crystal & symmetry & system & theory & remark & result \\
\hline
PdAuAgIn2 & P3m1 & - & HISS & - & D(E) averaged from about 0.2 eV below to about 0.2 eV above E_F 0.318 states/eV per atom \\
rhombohedral RbNaLiP & No. 160 & - & HSE06 & - & ρ 2.134 g cm⁻³; average nearest-neighbor distance ⟨d_NN⟩ 2.870 angstrom; cell parameter a 4.619 angstrom; length of lattice vector c 18.50 angstrom; average distance from the P site to its 6 nearest neighbors 2.745 angstrom \\
Sn2Si2CGe3 & Amm2 & - & LDA & - & transverse sound velocity v_t of the polycrystalline aggregate 2.918 km s⁻¹; Debye temperature from elastic wave velocities 352.9 K \\
monoclinic Bi2SO6 & No. 15 & - & r²SCAN & without LO-TO splitting & maximum zone-center phonon frequency (no LO-TO splitting) 1123 cm^-1 \\
Pb4AsI5 & C2/m & - & PET-OMat-S (machine-learned potential) & - & isotropic shear modulus μ (Hill approximation) 7.08 GPa; Hill Young's modulus E_H 17.87 GPa; VRH Poisson's ratio 0.261; longitudinal wave velocity of the polycrystalline aggregate 1.897 km s⁻¹; transverse sound velocity v_t of the polycrystalline aggregate 1.078 km s⁻¹; Debye temperature from elastic wave velocities 102.7 K \\
rhombohedral Cd5S2Se2Te & No. 160 & - & revTPSS & - & D(E) averaged from about 0.2 eV below to about 0.2 eV above E_F 0.126 states/eV per atom \\
cubic Sc2IrCu & No. 225 & +1.6% biaxial strain in the (110) plane & MACE-MPA-0 (machine-learned potential) & - & lowest ω_opt(Γ) (< 0 if imaginary) 66.04 cm^-1 \\
orthorhombic TaTiCo4Al4 & No. 65 & - & r²SCAN & - & ΔH_f -0.32 eV per atom \\